First-principles data

formula; case; method; donor ionisation energy EC − ED calculated with HSE06 [eV]; EA − E_VBM of the defect (HSE06) [eV]; HSE06 depth of the defect's deepest level from the nearer band edge [eV]
alpha-GeS; Rh at the Ge position; the study of a defect in HSE06 (with r2SCAN+rVV10's lattice and size correction); 1.23; 0.94; 0.75